DFT results

* Y4As3Te [Pmmm, no. 47], neutral Y vacancy (V_{Y}) (site 2 of 3), 32-atom supercell: r²SCAN density of electronic states g(E) within roughly 0.4 eV on either side of the Fermi level 0.143 states/eV per atom